V2RhNi [P4/mmm] | AM05 (remark: doubtful: it includes the strain energy of another functional's geometry) | formation energy from the elements -0.24 eV atom⁻¹
cubic V7Ru [Im-3m] | HISS | calculated bandgap 0.00 eV